First-principles data

formula & space group & case & theory & result & measured \\
\hline
Ti2NiZn & P4/mmm & - & MACE-MPA-0 (machine-learned potential) & frequency of the lowest Γ-point optical mode (negative values denote imaginary frequencies) 72.13 cm⁻¹ & - \\
ordered Si$_{0.5}$Ge$_{0.5}$ & I$\bar{4}$m2 & uniaxial strain ε = +3% along [110] & GFN1-xTB (tight binding) & frequency of the lowest Γ-point optical mode (negative values denote imaginary frequencies) 73.66 cm⁻¹ & - \\
Co3Ni3P2As4 & Cm & - & MACE-MPA-0 (machine-learned potential) & frequency of the lowest Γ-point optical mode (negative values denote imaginary frequencies) 78.17 cm⁻¹ & - \\
WRu & P$\bar{6}$m2 & - & vdW-DF-C09 & frequency of the lowest Γ-point optical mode (negative values denote imaginary frequencies) 119.3 cm⁻¹ & - \\
2H-AgInO2 & P63/mmc & - & DFT (LDA) & frequency of the lowest Γ-point optical mode (negative values denote imaginary frequencies) 19.77 cm⁻¹ & - \\
niobium phosphide & I4$_1$md & +0.5% (001) biaxial strain & PET-OMat-S (machine-learned potential) & frequency of the lowest Γ-point optical mode (negative values denote imaginary frequencies) 176.8 cm⁻¹ & - \\
ordered ZnS$_{0.75}$Te$_{0.25}$ & P3m1 & - & Stillinger-Weber (force field) & frequency of the lowest Γ-point optical mode (negative values denote imaginary frequencies) 55.16 cm⁻¹ & - \\
ordered Ge$_{0.5}$Si$_{0.5}$O$_2$ & Cmmm & uniaxial strain ε = +2% along [100] & DFT (PBEsol) & frequency of the lowest Γ-point optical mode (negative values denote imaginary frequencies) 187.4 cm⁻¹; average high-frequency dielectric constant 3.906 & - \\
Mg$_3$AsH$_3$ & Pm$\bar{3}$m & - & DFT (LDA) & frequency of the lowest Γ-point optical mode (negative values denote imaginary frequencies) -265.4 cm⁻¹ & - \\
AgSbTi$_2$O$_6$ & R3 & - & MACE-MPA-0 (machine-learned potential) & frequency of the lowest Γ-point optical mode (negative values denote imaginary frequencies) 81.21 cm⁻¹ & - \\
glaserite K$_3$NaS$_2$O$_8$ & - & pressure: 2.5 GPa & DFT (PBEsol) & frequency of the lowest Γ-point optical mode (negative values denote imaginary frequencies) 50.04 cm⁻¹; average high-frequency dielectric constant 2.438; long-wavelength index of refraction (isotropic average) 1.562; birefringence Δn (n$_e$ − n$_o$) 0.018 & K3NaS2O8 (glaserite, P-3m1) at ambient pressure: refractive index = 1.499 (at 589 nm, along c, 298 K), size of the birefringence = 0.006 \\
PbSrF$_4$ & R$\bar{3}$m & - & PET-MAD-S 1.6 (machine-learned potential) & frequency of the lowest Γ-point optical mode (negative values denote imaginary frequencies) 67.04 cm⁻¹ & - \\
LiCaSn & P-6m2 & - & PET-OMat-S (machine-learned potential) & frequency of the lowest Γ-point optical mode (negative values denote imaginary frequencies) 60.65 cm⁻¹ & - \\
In$_2$AlAs$_2$Sb & Imm2 & - & revPBE & frequency of the lowest Γ-point optical mode (negative values denote imaginary frequencies) 47.71 cm⁻¹ & - \\
InGa$_2$As$_3$ & P3m1 & +1.6% (10$\bar{1}$0) biaxial strain & PET-MAD-S 1.6+D3(BJ) (machine-learned potential) & frequency of the lowest Γ-point optical mode (negative values denote imaginary frequencies) 47.17 cm⁻¹ & - \\
SnPtSe$_4$ & P$\bar{3}$m1 & - & rVV10 & frequency of the lowest Γ-point optical mode (negative values denote imaginary frequencies) 27.55 cm⁻¹ & - \\
ordered InSe$_{0.5}$S$_{0.5}$ & R3m & under +3.38% shear between [1$\bar{1}$00] and [0001] & PBE+D3(BJ) & frequency of the lowest Γ-point optical mode (negative values denote imaginary frequencies) 39.77 cm⁻¹ & - \\
quartz (silica) & P3$_2$21 & uniaxial strain ε = +3% along [1$\bar{1}$00] & WC & frequency of the lowest Γ-point optical mode (negative values denote imaginary frequencies) 117.2 cm⁻¹ & - \\
B2 MgTl & Pm$\bar{3}$m & +1.5% biaxial strain in (001), no Poisson relaxation & DFT (PBEsol) & frequency of the lowest Γ-point optical mode (negative values denote imaginary frequencies) 139.5 cm⁻¹ & - \\
ZnSnO$_2$ & P4mm & - & vdW-DF-cx & frequency of the lowest Γ-point optical mode (negative values denote imaginary frequencies) 151.6 cm⁻¹ & - \\
Ni2In3 & P-3m1 & -1% biaxial strain in the (0001) plane & PET-OMat-S (machine-learned potential) & frequency of the lowest Γ-point optical mode (negative values denote imaginary frequencies) 105.0 cm⁻¹ & - \\
ZrWZn$_6$ & P4/mmm & - & PET-OMat-S (machine-learned potential) & frequency of the lowest Γ-point optical mode (negative values denote imaginary frequencies) 106.4 cm⁻¹ & - \\
ScPS$_2$Te$_2$ & C2 & - & PET-OMAD-S+D3(BJ) (machine-learned potential) & frequency of the lowest Γ-point optical mode (negative values denote imaginary frequencies) 29.55 cm⁻¹ & - \\
Nb2TiHfO8 & Pmmm & - & PET-OMat-S (machine-learned potential) & frequency of the lowest Γ-point optical mode (negative values denote imaginary frequencies) -138.0 cm⁻¹ & - \\